Computed values

compound	case	method	remark	Arrhenius activation energy of the gaseous product's desorption step, 250 °C [eV]	decadic logarithm of the rate constant for release of the gaseous product from the surface in s⁻¹ at 250 °C
non-crystalline SiO2 with 4.1 surface OH groups per square nanometer	reaction O-H* + Zr(NMe2)4 → O-Zr(NMe2)3* + HNMe2 (Zr(NMe2)4 = tetrakis(dimethylamido)zirconium) at a full inhibitor layer of (dimethylamino)trimethylsilane (bound by SiMe3(NMe2) + H* → SiC3H9* + C2H7N; 2.8 per nm²), less one molecule per cell,, 1.45 nm² cell, gas at 10 Pa	transition-state theory on HSE06-D3(BJ)//r2SCAN+rVV10	not checked against measurements; one patch of a glass that a learned potential made; the slab has a lower form; with estimated vibrations	0.64	11.2